Calculated properties

r2SCAN+rVV10 predicts that C20H14ClNO3 in P-1 has an E_f of -0.17 eV per atom. r2SCAN+rVV10 predicts that TiTe2 in R-3m has an E_f of -0.82 eV per atom. In experiments on TiTe2 (P-3m1), the formation enthalpy is -50.9 kcal/mol, or -0.736 eV/atom. r2SCAN gives ScPt2Al2 in P21/m an E_f of -1.12 eV per atom. r2SCAN predicts that MnAu6Al in I4/mmm has an E_f of -0.22 eV per atom. r2SCAN gives Ca6N3HCl2 in P-3m1 an E_f of -1.53 eV per atom. r2SCAN+U gives Li4CoRuO6 in C2 an E_f of -1.81 eV per atom. r2SCAN gives Ta4MoRh in P4/mmm an E_f of -0.28 eV per atom. r2SCAN+rVV10 predicts that C9H20LiN3O2S in P-1 has an E_f of -0.25 eV per atom.